DFT-PBEsol predicts that Ba2AuP [Fm-3m] ((111)-plane biaxial strain: +1.5%) has a lowest optical phonon at the zone centre (negative if imaginary) of 58.14 cm⁻¹.
rVV10 predicts that TiPtSe3Te [P3m1] (keeping the HfPtSe3Te lattice) has a lowest optical phonon at the zone centre (negative if imaginary) of 20.24 cm⁻¹.
DFT-PBEsol gives Sc4As3S [Cmmm] a lowest optical phonon at the zone centre (negative if imaginary) of 112.9 cm⁻¹, an electron-phonon coupling constant λ of 0.196 and an electrons' mean free path at 300 K of 13.48 nm.
PET-OMat-S (machine-learned potential) predicts that Sn2CGe [P6_3mc] ((10-10)-plane biaxial strain: -3.6%) has a lowest optical phonon at the zone centre (negative if imaginary) of 20.65 cm⁻¹.
PET-OMat-S (machine-learned potential) gives Sr2CoIrIn4 [Amm2] a lowest optical phonon at the zone centre (negative if imaginary) of 66.62 cm⁻¹.
MACE-MPA-0 (machine-learned potential) gives YNbO4 [I4_1/amd] a lowest optical phonon at the zone centre (negative if imaginary) of 88.11 cm⁻¹.
r2SCAN+D3(BJ) gives ZnBiI [Cmcm] (+1.6% [001] uniaxial strain, lateral dimensions fixed) a lowest optical phonon at the zone centre (negative if imaginary) of 14.27 cm⁻¹.
DFT-r2SCAN predicts that In4N2PAs [I-4] (+3% biaxial strain in the (001) plane, other dimensions held) has a lowest optical phonon at the zone centre (negative if imaginary) of 77.15 cm⁻¹.
DFT-PBEsol predicts that Ca4As2HBr [R-3m] (keeping the Sr4As2HBr lattice) has a lowest optical phonon at the zone centre (negative if imaginary) of -260.0 cm⁻¹, a mean electronic relative permittivity of 6.253, a long-wavelength refractive index (mean over directions) of 2.501 and a birefringence (extraordinary less ordinary index) of -0.153.
DFT-PBEsol gives Zn4Sb2IBr [I-4] (keeping the Zn4As2IBr lattice) a lowest optical phonon at the zone centre (negative if imaginary) of 18.81 cm⁻¹.
DFT-r2SCAN predicts that Ti2CoIr3 [R-3m] (remark: doubtful: the cells may be in different spin or electronic states, so their differences needn't come from the stated change) has a lowest optical phonon at the zone centre (negative if imaginary) of -105.2 cm⁻¹.
DFT-PBEsol predicts that LiInAs [P-3m1] has a lowest optical phonon at the zone centre (negative if imaginary) of 48.35 cm⁻¹.